We ran harmonic transition-state theory on r2SCAN+rVV10//rev-vdW-DF2 on the loss of one H atom from adsorbed Ir(CH2CHCH2)3 to the Ir(111) surface, leaving Ir(CH2CHCH2)2(CH2CCH2)* and H*, at a CH2CHCH2 precoverage of 3.1 per nm² (surface cell area 1.61 nm²) (remark: the same calculation in rev-vdW-DF2 missed its lab check on clean surfaces' barriers; any barrier to entering the layer is left out; may be too fast, as any rise to the separated fragments isn't counted) and found that its base-10 logarithm of the reaction probability per incident gas molecule at 300 °C, if not blocked by the layer is 0.0. We ran harmonic transition-state theory on rev-vdW-DF2 on the reaction Rh(C2H4)2(Cp)* → Rh(C2H4)2* + (Cp)* on Rh(211) precovered with 7.9 NH per nm² (surface cell area 1.78 nm²) (remark: this method missed its lab check on clean surfaces' barriers; any barrier to entering the layer is left out; may be too fast, as any rise to the separated fragments isn't counted) and found that its base-10 logarithm of the reaction probability per incident gas molecule at 300 °C, if not blocked by the layer is -7.7. We ran harmonic transition-state theory on optB88-vdW//rev-vdW-DF2 on the loss of one I atom from adsorbed MoO2I2 to the Mo(110) surface, leaving MoO2I* and I*, at a CO precoverage of 10.7 per nm² (surface cell area 1.12 nm²) (remark: the same calculation in rev-vdW-DF2 missed its lab check on clean surfaces' barriers; the barrier may be too high, as the path starts above the reactants' lowest state; the saddle has no imaginary mode on a rigid slab; the layer rearranges into a higher form than its reference, and a lower one may exist; may be too fast, as any rise to the separated fragments isn't counted) and found that its base-10 logarithm of the reaction probability per incident gas molecule at 300 °C, if not blocked by the layer is -6.5. We ran harmonic transition-state theory on rev-vdW-DF2 on the formation of CoCl* and Cl* from CoCl2* on the Co/Si-terminated CoSi(100) slab with CH3 preadsorbed at a surface density of 6.8 nm⁻² (surface cell area 1.17 nm²) (remark: this method missed its lab check on clean surfaces' barriers; the barrier may be too high, as the path starts above the reactants' lowest state; the layer rearranges into a higher form than its reference, and a lower one may exist) and found that its base-10 logarithm of the reaction probability per incident gas molecule at 300 °C, if not blocked by the layer is 0.0. When the reaction SiH3CH3* → SiH2CH3* + H* on Si-terminated tetragonal MoSi2(112) precovered with 1.8 C6H6 per nm² (1.65 nm² cell) is calculated with harmonic transition-state theory on r2SCAN+rVV10//rev-vdW-DF2 (remark: the same calculation in rev-vdW-DF2 missed its lab check on clean surfaces' barriers; any barrier to entering the layer is left out), the base-10 logarithm of the reaction probability per incident gas molecule at 300 °C, if not blocked by the layer is -4.5. We ran harmonic transition-state theory on r2SCAN+rVV10//rev-vdW-DF2 on SiHCl3* → SiCl3* + H* on NiSi2(111), Si-terminated, 5.2 CH2CHCH2 nm⁻² precoverage (surface cell area 1.15 nm²) (remark: the same calculation in rev-vdW-DF2 missed its lab check on clean surfaces' barriers; the layer has a lower arrangement that the search missed; the surface itself rearranges; the search may have missed a lower arrangement of the layer; no saddle was found on the path; may be too fast, as any rise to the separated fragments isn't counted) and found that its base-10 logarithm of the reaction probability per incident gas molecule at 300 °C, if not blocked by the layer is -7.3. We ran harmonic transition-state theory on optB88-vdW//rev-vdW-DF2 on SiCl4* → SiCl3* + Cl* on Mo3Si(110), Si-terminated, 3.0 CO nm⁻² precoverage (surface cell area 1.35 nm²) (remark: the same calculation in rev-vdW-DF2 missed its lab check on clean surfaces' barriers; any barrier to entering the layer is left out; DFT didn't follow the whole path; may be too fast, as any rise to the separated fragments isn't counted) and found that its base-10 logarithm of the reaction probability per incident gas molecule at 300 °C, if not blocked by the layer is -2.3. When RuO4(ads) → RuO3(ads) + O(ads) over O-precovered (12.3 per nm²) Ru/Si-terminated RuSi(110) of the CsCl type (surface cell area 0.97 nm²) is calculated with harmonic transition-state theory on r2SCAN+rVV10//rev-vdW-DF2 (remark: the same calculation in rev-vdW-DF2 missed its lab check on clean surfaces' barriers; the layer has a lower arrangement that the search missed; the barrier may be too high, as the path starts above the reactants' lowest state; the surface itself rearranges; the layer rearranges into a higher form than its reference, and a lower one may exist; the search may have missed a lower arrangement of the layer; may include a further rebuilding of the surface; any barrier to entering the layer is left out; an earlier saddle may be higher; may be too fast, as any rise to the separated fragments isn't counted), the base-10 logarithm of the reaction probability per incident gas molecule at 300 °C, if not blocked by the layer is 0.0.